Calculations on Sc4Ru3Pd (space group #123) with r2SCAN (remark: metallic, and in good metals electrons carry most of the heat) yield a ratio of bulk modulus to shear modulus of 2.42, a longitudinal sound velocity vL of 5.51 km/s, a vt of 2.84 km/s, a mean sound velocity vm of 3.18 km/s, a characteristic Debye temperature Θ of 372 K and a minimal lattice thermal conductivity (k_min) of 0.96 W/mK. With r²SCAN+rVV10, we obtain for MnN2S2 (space group #2) an average QTAIM charge of Mn of 1.34 e, an average QTAIM charge of N of -0.01 e and an average QTAIM charge of S of -0.66 e. Calculations on SrRhPdSn2 (space group #129) with r2SCAN yield a plasma energy of 4.30 eV, a Fermi-surface rms average of vF of 6.70 ×10⁵ m/s, a ρλ of 18.7 ×10⁻¹⁶ Ω m², an ωp,min of 3.39 eV, a largest principal plasma frequency of 4.68 eV and a resistivity–mean free path product along the best axis of 15.3 ×10⁻¹⁶ Ω m². With r²SCAN+rVV10, we obtain for HgCdCl2 (space group R-3m) an E_hull of 108 meV per atom, a cohesive energy per atom of 2.14 eV per atom, a mass per unit volume of 5.16 g/cm^3 and a SOC-corrected formation energy of -0.940 eV per atom. With r2SCAN, we obtain for IrSbAs (space group #14) an effective hole mass along a direction tilted 2° from the normal to the b–c plane of 0.15 m₀, an effective hole mass parallel to b of 0.69 m₀ and a hole band mass in a direction inclined at 2° to [001] of 0.80 m₀. Calculations on POCl3 (space group #62) with r²SCAN+rVV10 yield a C44 of 9.0 GPa, a C55 of 9.1 GPa and a C66 of 7.3 GPa. Calculations on La2Pt4SbAs3 (space group #115) with HSE06 yield a theoretical energy gap of 0.00 eV. Calculations on B1 YbAs with r2SCAN yield a magnitude of the Yb spin magnetic moment with spin-orbit coupling of 0.29 μ_B. Calculations on SrPt2Al5 (space group #71) with r2SCAN yield a G of 53.5 GPa, an E-modulus of 133 GPa, a ν of 0.25, a mass per unit volume of 6.69 g/cm^3, a bulk modulus (K) of 86.8 GPa and a universal anisotropy of 0.13. With r2SCAN, we obtain for Y6CdSi2S14 (space group #143) an electron effective mass of 0.92 m₀. Calculations on La3SnO (space group #44) with r²SCAN+rVV10 yield a principal EFG component Vzz at the Sn site of -7.57 ×10²¹ V/m², a (Vxx − Vyy)/Vzz at the Sn site of 0.19, a principal EFG component Vzz at the O site of 1.91 ×10²¹ V/m², a (Vxx − Vyy)/Vzz at the O site of 0.12, a magnitude of CQ(O) of 1.18 MHz and a maximum oxygen nuclear quadrupole resonance (NQR) frequency of 0.353 MHz. Calculations on Ca2MnTaO6 (space group P-1) with r²SCAN+U yield a ΔE to next VB (same spin) of 0.01 eV. With r²SCAN+U+rVV10 shifted to the HSE06 gap, we obtain for K2Tl2MnCl6 (space group C2/m) a RI at 589 nm (vibration direction 7° from a) of 1.81, a refractive index along the b axis at 589 nm of 1.83 and a principal refractive index at 589 nm (axis nearly normal to the ab plane) of 1.86. With r2SCAN, we obtain for CuAuGa (space group #40) a ΔHf of -0.10 eV per atom. With r2SCAN, we obtain for Sc2HfIr5B2 (space group #127) a mean Sc Bader volume of 9.7 Å3, a mean Hf Bader volume of 11.6 Å3, a mean Ir Bader volume of 19.5 Å3 and a mean B Bader volume of 6.9 Å3. Calculations on C16H20MnN10O4S2 (space group #2) with r²SCAN+rVV10 yield a magnitude of CQ(S) of 35.6 MHz and a maximum sulfur nuclear quadrupole resonance (NQR) frequency of 17.8 MHz. Calculations on Hf4AgAuN2 (space group #38) with r2SCAN yield a minimum Hf–N interatomic distance of 2.22 Å and a minimum Ag–Au interatomic distance of 2.74 Å. Calculations on C8H18S2Te (space group #15) with r²SCAN+rVV10 yield an electron mass parallel to the c-axis of 0.69 m₀, an electron effective mass m* parallel to the reciprocal axis a* of 13 m₀ and an electron effective mass along b of 22 m₀. Calculations on Ti2MnRh3 (space group #65) with r2SCAN yield a ΔHf of -0.76 eV per atom. With r2SCAN, we obtain for K2RhCl2F4 (space group I4/mmm) a ΔHf of -2.09 eV per atom. With r²SCAN+rVV10, we obtain for 99Ru Mössbauer spectroscopy of BaRuCl6 (space group #15) a chemical isomer shift of Ru relative to ruthenium metal of -0.38 mm/s, a Ru quadrupole interaction eQV_zz of 1.31 mm/s, a principal EFG component Vzz at the Ru site of 16.8 ×10²¹ V/m² and a (Vxx − Vyy)/Vzz at the Ru site of 0.09. Calculations on AgPd2S4 (space group #227) with r2SCAN yield an imaginary part of the dielectric constant due to interband transitions at 0.5 eV of 28, an imaginary part of the dielectric constant due to interband transitions at 0.75 eV of 9.3, an imaginary part of the dielectric constant due to interband transitions at 1 eV of 4.2, an imaginary part of the dielectric constant due to interband transitions at 1.25 eV of 9.4, an imaginary part of the dielectric constant due to interband transitions at 1.5 eV of 19 and an imaginary part of the dielectric constant due to interband transitions at 2 eV of 19. With r²SCAN + SOC, we obtain for MgVPt2 (space group P4/mmm) a magnetic anisotropy constant K of 0.90 MJ/m³ and a MCA energy of 0.33 meV per magnetic atom. With r2SCAN, we obtain for La2Rh6P (space group #225) a theoretical energy gap of 0.00 eV.